Computed values

When RuPd₃Ge₄ (Pm) is calculated with revTPSS (remark: doubtful: it includes the strain energy of another functional's geometry), the formation energy is -0.48 eV/atom.
We ran HSE06 on SiSn (I2₁3) and found that its calculated band gap is 0.00 eV.